First-principles data

| Formula | Space group | Method | G-modulus [GPa] | Modulus of elasticity [GPa] |
|---|---|---|---|---|
| hexagonal GdCu2Zn | P6_3/mmc | DFT (r2SCAN) | 34 | 89 |
| DyCd3 | Cmcm | DFT (r2SCAN) | 26 | 70 |
| Mn3V2Si3O12 | Ia-3d | r2SCAN+U | 63 | 167 |
| Hf7TiO16 | P1 | DFT (r2SCAN) | 102 | 252 |
| Y3O4Br | Cmcm | DFT (r2SCAN) | 40 | 107 |
| tetragonal VNi12Ge3 | P4/mmm | r2SCAN+rVV10 | 106 | 275 |
| Au7Zn | Fm-3m | r2SCAN+rVV10 | 18 | 53 |
| orthorhombic SrPd2Tl2 | Pnma | DFT (r2SCAN) | 12 | 33 |
| monoclinic La3AlC3 | P2_1/c | DFT (r2SCAN) | 26 | 70 |
| ThFe4Al8 | I4/mmm | DFT (r2SCAN) | 86 | 208 |
| tetragonal ordered NiIn0.2Al0.8 | P4/mmm | DFT (r2SCAN) | 70 | 184 |
| monoclinic Y2NiGa | P2_1/m | DFT (r2SCAN) | 35 | 90 |